Computed values

| compound | space group | functional | remark | ΔE_mix vs. Pm W3MoS6Te2 and Pm W3MoSe6Te2 [meV per atom] |
|---|---|---|---|---|
| W3MoSeS5Te2 | Pm, no. 6 | PW91 | doubtful: it includes the strain energy of another functional's geometry | 0.036 |